Calculated properties

At the r²SCAN level, CaLaGa4 in Imm2 shows a calculated band gap of 0.00 eV.
According to r²SCAN, NaKInGaF6 in F-43m (+4.5% shear strain between [001] and [110]) (remark: without LO-TO splitting) has a highest zone-center phonon of 539 cm-1.
According to r²SCAN, Hg3Zn4Se7 in R3, No. 146 (fixed Cd3Zn4Se7 cell) (remark: without LO-TO splitting) has a highest zone-center phonon of 215 cm-1.
At the HSE06 level, ordered PbS0.8Te0.2 in C2/m, No. 12 (remark: doubtful) shows a hole mass (harmonic mean over directions) of 0.154 m_e.
According to PET-OMat-S (machine-learned potential), YMoB4 in P6/mmm, No. 191 has a shear modulus (Hill average) of 182.8 GPa, a Young's modulus (Hill average) of 432.5 GPa, an elastic constant C11 of 485.0 GPa, an elastic constant C12 of 60.77 GPa, an elastic constant C13 of 153.7 GPa and an elastic constant C33 of 344.9 GPa.
At the r²SCAN level, In3BP4 in R3m, No. 160 (fixed Ga3BP4 cell) shows a mean distance to the nearest neighbour of 2.193 Å and a mean distance from the In site to its 4 nearest neighbours of 2.343 Å.
At the PBEsol level, ZrRhBi in F-43m (+1% biaxial strain in the (001) plane) shows an energy relative to the unstrained cell of 2.943 meV/atom and a mean in-plane stress, positive in tension of 2.179 GPa.
At the PBEsol level, infinite-layer CaCuO2 shows a volume of 11.5 Å³/atom.
At the DD-r2SCANH level, SrCaMgPBi in Cmc21, No. 36 shows a calculated band gap of 1.58 eV.
At the PET-OMat-S (machine-learned potential) level, CuAgCdSnS2Te2 in C2 (remark: without LO-TO splitting) shows a highest zone-center phonon of 274 cm-1.
According to HSE06, Heusler ZrPd2Al ((001) biaxial strain, ε = +3%) has a mean Fermi velocity of 4.813 10⁵ m/s, an energy relative to the unstrained cell of 10.34 meV/atom and a mean in-plane stress, positive in tension of 3.872 GPa.
At the r²SCAN level, La2Ni3Sn in P-6m2, No. 187 shows a density of states within about 0.2 eV of the Fermi level of 0.752 states/eV per atom, a Drude plasma energy (mean over directions) of 3.184 eV, a Drude plasma energy (in the basal plane) of 3.524 eV, a Drude plasma energy (along c) of 2.361 eV, a resistivity times mean free path, ρλ (mean over directions) of 18.18 10⁻¹⁶ Ω m² and a resistivity times mean free path, ρλ (in the basal plane) of 14.92 10⁻¹⁶ Ω m².